Calculated properties

Calculations on cubic Ta₃VPt₄Al₄ [P-43m, #215] with r2SCAN yield a formation energy of -0.7 eV per atom.
With PBEsol, we obtain for rhombohedral SrTiF₆ [R-3m, #166] (under biaxial strain of -1.5% in the (0001) plane) a theoretical smallest direct gap of 4.492 eV.